Crystal & Symmetry & Case & Theory & Remark & Defect formation energy [eV] \\
\hline
tetragonal SrRhGe2Si & I4mm & neutral vacancy on the Rh sublattice, 45-atom supercell, referenced to the pure elements & vdW-DF3-opt2 & doubtful: it includes the strain energy of another functional's geometry & 2.40 \\
Cd4ZnSeTe4 & I-4m2 & neutral Cd-on-Te antisite (next to 2 Cd and 2 Zn), 30-atom cell, from the pure elements & r2SCAN & - & 3.37 \\
rhombohedral ordered In0.25Ga0.75Sb & R3m & neutral In-on-Ga antisite defect (site 6 of 6), 48-atom supercell, referenced to the pure elements & HSE06 & doubtful: it includes the strain energy of another functional's geometry & 0.09 \\
trigonal In4GaAlN6 & P3 & neutral vacancy on the N sublattice (next to 1 Al and 3 In), 36-atom supercell, referenced to the pure elements & MACE-MPA-0 (machine-learned potential) & - & 1.62 \\
monoclinic ordered Sn0.2Ge0.8S0.4Te0.6 & Cm & neutral vacancy on the Ge sublattice (site 1 of 4), 30-atom supercell, referenced to the pure elements & PET-OMAD-S (machine-learned potential) & - & 0.06 \\
rhombohedral Pt4CuAl7 & R3m & neutral vacancy on the Pt sublattice (site 3 of 4), 48-atom supercell, referenced to the pure elements & HSE06 & doubtful: it includes the strain energy of another functional's geometry & 3.38 \\
trigonal Sr2MgS3 & P-3m1 & neutral Li at an interstitial site, 24-atom supercell, referenced to the pure elements & PET-OMat-S (machine-learned potential) & - & 1.17 \\
monoclinic SrAu6Ga2 & C2/m & neutral vacancy on the Sr sublattice, 36-atom supercell, referenced to the pure elements & r²SCAN-L & doubtful: it includes the strain energy of another functional's geometry & 3.34 \\